According to HSE06 (relaxed in HSE06) + transition-state theory with r2SCAN prefactors, H interstitial defect in a low-density amorphous InGaZnO4 network (5.24 g cm⁻³) (168-atom sample no. 8) (remark: a learned potential made the glass; the activation energy is too high, to judge by measurements) has an Ea from an Arrhenius fit of the defect diffusivity over 100–400 °C, charge state +1 of 1.25 eV and a common logarithm of the pre-exponential diffusion constant D₀ in cm² s⁻¹, charge state +1, 100 to 400 °C of -2.6.
At the HISS + transition-state theory with r2SCAN prefactors level, a-In-Sn-O (In:Sn = 5:1) containing an H_i defect (155-atom sample no. 4) (remark: a learned potential made the glass; the activation energy is too high, to judge by measurements on In-Ga-Zn oxides) shows an Ea from an Arrhenius fit of the defect diffusivity over 100–400 °C, charge state +1 of 1.51 eV and a common logarithm of the pre-exponential diffusion constant D₀ in cm² s⁻¹, charge state +1, 100 to 400 °C of -1.2.
According to HSE06 + transition-state theory with r2SCAN prefactors, a-In-Ga-Zn-O (In:Ga:Zn = 4:1:1) containing an H_i defect (174-atom sample no. 7) (remark: a learned potential made the glass; the activation energy is too high, to judge by measurements; corrected for the glass's own relaxation) has an Ea from an Arrhenius fit of the defect diffusivity over 100–400 °C, charge state +1 of 0.90 eV and a common logarithm of the pre-exponential diffusion constant D₀ in cm² s⁻¹, charge state +1, 100 to 400 °C of -1.9.
According to HSE06 + transition-state theory with r2SCAN prefactors, amorphous Ga2O3 with an O vacancy (180-atom sample no. 1) (remark: a learned potential made the glass; not checked against measurements) has an Ea from an Arrhenius fit of the defect diffusivity over 100–400 °C, charge state +2 of 2.04 eV and a common logarithm of the pre-exponential diffusion constant D₀ in cm² s⁻¹, charge state +2, 100 to 400 °C of -0.4.